Calculated properties

With optB86b-vdW, we obtain for a bilayer heterojunction with a GaS top layer and a polar CuInP2S6 bottom layer (GaS(√3×√3)/polar layer(1×1), interlayer twist 30°, polar layer strained to commensurability, its Cu side at the interface, its dipole toward the interface) (remark: not checked against measurements; this method probably binds layers somewhat too strongly) an interlayer binding energy of 20.52 meV/Å².

With LDA, we obtain for WSe2, 6 layers, stacking sequence AbA/BcB/CaC/AbA/CaC/BcB (sites labeled bottom to top, uppercase for anions and lowercase for cations) (remark: not checked against measurements; the LDA lacks long-range dispersion) an interlayer binding energy (per interface) of 12.45 meV/Å².

With rev-vdW-DF2, we obtain for an antiparallel bilayer of GaSe-type AlTe sliding from AbbA BaaB to AbbA CbbC stacking (sites labeled bottom to top, uppercase for anions and lowercase for cations) (remark: not checked against measurements; sensitive to the choice of valence shells) an interlayer binding energy (in AbbA CbbC stacking) of 15.61 meV/Å², a sliding barrier (out of AbbA CbbC stacking) of 18.44 meV per unit cell, a sliding barrier per area (out of AbbA CbbC stacking) of 1.275 meV/Å², a sliding barrier (out of AbbA BaaB stacking) of 17.64 meV per unit cell and a peak interlayer shear stress (out of AbbA CbbC stacking) of 280 MPa.

With r2SCAN+rVV10, we obtain for a SnSSe/ZrS2 van der Waals bilayer sliding from AbC AcB to AbC BaC stacking, upper SnSSe layer with Se facing ZrS2, S facing vacuum and Sn in between (sites labeled bottom to top, uppercase for anions and lowercase for cations, strained to the same lattice parameter) (remark: not checked against measurements) an interlayer binding energy (in AbC AcB stacking) of 16.58 meV/Å², a sliding barrier (out of AbC AcB stacking) of 19.95 meV per unit cell, a sliding barrier per area (out of AbC AcB stacking) of 1.677 meV/Å², a sliding barrier (out of AbC BaC stacking) of 6.71 meV per unit cell and a peak interlayer shear stress (out of AbC AcB stacking) of 349 MPa.

With r2SCAN+rVV10, we obtain for a 4-layer stack of GaSe in AbbA BaaB AbbA BaaB stacking (sites lettered from the bottom, anions in capitals) (remark: not checked against measurements) an interlayer binding energy (per interface) of 15.03 meV/Å², an electrostatic potential step (vacuum above minus below) of 0.0 mV and an out-of-plane 2D polarization (positive upward) of 0.000 pC/m.

Calculations on polar α-In2Se3-type monolayer Ga2S3 covered with a monolayer of SnS2 (commensurate 1×1/1×1 heterobilayer, strain applied to the polar layer, whose dipole points at SnS2 on its 4-fold coordinated face) with optB86b-vdW (remark: not checked against measurements; this method probably binds layers somewhat too strongly) yield an interlayer binding energy of 19.61 meV/Å².

Calculations on a 6-layer stack of BN in Ab Bc Ca Bc Ca Bc stacking (sites lettered from the bottom, anions in capitals) with LDA (remark: not checked against measurements; the LDA lacks long-range dispersion) yield an interlayer binding energy (per interface) of 10.29 meV/Å².

With r2SCAN+rVV10, we obtain for a bilayer of WSiGeN4 (N-Ge-N-W-N-Si-N from the bottom) on WSi2N4 sliding from AbBcBbA BcCaCcB to AbBcBbA CaAbAaC stacking (sites lettered from the bottom, anions in capitals, strained to a common lattice) (remark: not checked against measurements) an interlayer binding energy (in AbBcBbA BcCaCcB stacking) of 27.73 meV/Å², a sliding barrier (out of AbBcBbA BcCaCcB stacking) of 16.06 meV per unit cell, a sliding barrier per area (out of AbBcBbA BcCaCcB stacking) of 2.176 meV/Å², a sliding barrier (out of AbBcBbA CaAbAaC stacking) of 11.85 meV per unit cell and a peak interlayer shear stress (out of AbBcBbA BcCaCcB stacking) of 622 MPa.

Calculations on polar α-In2Se3-type monolayer In2Te3 covered with a monolayer of SnSe2 (2×2/√3×√3 stacking, 30° rotation, mismatch taken up by the polar layer, its dipole and fourfold-coordinated side facing SnSe2) with optB86b-vdW (remark: not checked against measurements; rough, as the gap is nearly or fully closed; sensitive to the choice of valence shells) yield an interlayer binding energy of 16.15 meV/Å² and an interlayer spacing between the facing atomic planes of 3.430 Å.

With optB86b-vdW, we obtain for a parallel bilayer of MoSi2N4 sliding from AbBcBbA BcCaCcB to AbBcBbA CaAbAaC stacking (at +4% biaxial strain, sites lettered from the bottom, anions in capitals) (remark: not checked against measurements; this method probably binds layers somewhat too strongly) an interlayer binding energy of 27.08 meV/Å², a sliding barrier of 16.28 meV per unit cell and a sliding barrier per area of 2.063 meV/Å².

With LDA, we obtain for 6-layer MoS2 stacked AbA CaC AbA CaC AbA BcB from the bottom up (sites labeled bottom to top, uppercase for anions and lowercase for cations) (remark: not checked against measurements; the LDA lacks long-range dispersion) an interlayer binding energy (per interface) of 12.55 meV/Å².

With optB86b-vdW, we obtain for single-layer WSe2 encapsulated by one MoSe2 layer on each side in an AbA BaB AbA sequence (sites labeled bottom to top, uppercase for anions and lowercase for cations, strained to the same lattice parameter) (remark: not checked against measurements; sensitive to the choice of valence shells) an interlayer binding energy (per interface) of 25.29 meV/Å².

With rev-vdW-DF2, we obtain for a bilayer of GaSe-type Ga2SSe (S-Ga-Ga-Se from the bottom) sliding from AbbA BccB to AbbA CaaC stacking (sites labeled bottom to top, uppercase for anions and lowercase for cations) (remark: not checked against measurements; sensitive to the choice of valence shells) an interlayer binding energy (in AbbA BccB stacking) of 15.76 meV/Å², a sliding barrier (out of AbbA BccB stacking) of 15.39 meV per unit cell, a sliding barrier per area (out of AbbA BccB stacking) of 1.303 meV/Å², a sliding barrier (out of AbbA CaaC stacking) of 12.05 meV per unit cell and a peak interlayer shear stress (out of AbbA BccB stacking) of 301 MPa.

With LDA, we obtain for a bilayer of SnSSe (Se-Sn-S from the bottom) on GaSe sliding from AbbA BaC to AbbA CbA stacking (sites labeled bottom to top, uppercase for anions and lowercase for cations, strained to the same lattice parameter) (remark: not checked against measurements; the LDA lacks long-range dispersion) an interlayer binding energy (in AbbA CbA stacking) of 10.51 meV/Å².

Calculations on a bilayer of MoSiGeN4 (N-Ge-N-Mo-N-Si-N from the bottom) on MoSi2N4 sliding from AbBcBbA BcCaCcB to AbBcBbA CaAbAaC stacking (sites lettered from the bottom, anions in capitals, strained to a common lattice) with r2SCAN+rVV10 (remark: not checked against measurements) yield an interlayer binding energy (in AbBcBbA BcCaCcB stacking) of 26.99 meV/Å², a sliding barrier (out of AbBcBbA BcCaCcB stacking) of 15.80 meV per unit cell, a sliding barrier per area (out of AbBcBbA BcCaCcB stacking) of 2.146 meV/Å², a sliding barrier (out of AbBcBbA CaAbAaC stacking) of 11.70 meV per unit cell and a peak interlayer shear stress (out of AbBcBbA BcCaCcB stacking) of 612 MPa.

With LDA, we obtain for a ZrSSe/PtSe2 van der Waals bilayer sliding from AbC AbC to AbC BcA stacking, upper ZrSSe layer with S facing PtSe2, Se facing vacuum and Zr in between (sites labeled bottom to top, uppercase for anions and lowercase for cations, strained to the same lattice parameter) (remark: not checked against measurements; the LDA lacks long-range dispersion) an interlayer binding energy (in AbC AbC stacking) of 14.48 meV/Å².